GeSiO4 [P21], (001) surface, 14.1 Å film by DFT-PBEsol → electron affinity 5.2 eV
2H-stannic sulfide, sheet, 3-layer-thick film by r2SCAN+D3(BJ) → electron affinity 5.1 eV; vs measured: SnS2 (P-3m1): electron affinity 4.16 eV (single crystal, 300 K, slight surface contamination, possible band bending, XPS and IPES)
LiI (lithium iodide), (110) film, approximately 10 Å thick by DFT (LDA) → electron affinity 2.4 eV
ScNbO4 [Pmn21], (100) surface, 8.5 Å film by DFT-PBE → electron affinity 3.2 eV
tetragonal plumbous oxide, sheet, 1L by r2SCAN+rVV10 → electron affinity 1.8 eV
Zn2SrSb2 [P-3m1, #164], (11-20) face, film thickness 9.0 Å by DFT-r2SCAN → electron affinity 2.9 eV
ZnSe (zinc monoselenide), (110) film, approximately 12 Å thick by HSE06@PBE → electron affinity 3.6 eV
Pb3S2Se [P-3m1, #164], (11-20) face, film thickness 4.2 Å by DFT-PBE → electron affinity 3.1 eV
Li4NH [I41/a], (001) surface, 9.8 Å film by PBE0@PBE → electron affinity 1.0 eV
Si2CGe [Pmn21], (100) surface, 10.2 Å film by PW91 → electron affinity 4.6 eV
GeTe, (11-20) film, about 8 Å thick, with Cd for the outermost Ge by DFT (LDA) → electron affinity 4.6 eV
GaIn3As4 [R3m], (11-20) surface, 4.3 Å film by DFT-PBE → electron affinity 3.6 eV
ZnHg2Te3 [Imm2, #44], (010) face, film thickness 13.8 Å by DFT-PBEsol → electron affinity 4.4 eV
chalcopyrite ZnGeAs2 [I-42d], (110) surface, 7.9 Å film by DFT-PBE → electron affinity 4.5 eV; vs measured: ZnGeAs2 (chalcopyrite, I-42d): electron affinity 4.2 eV
AlIn4Sb5 [R3m, #160], (11-20) face, film thickness 4.6 Å by DFT-PBEsol → electron affinity 3.8 eV
ZnSnS2 [R3m, #160], sheet, 4-layer-thick film by rev-vdW-DF2 (remark: doubtful) → electron affinity 4.5 eV